DFT results

According to DFT (LDA), Co2WSi2 (Fmmm) has a volume per atom of 11.9 Å^3/atom.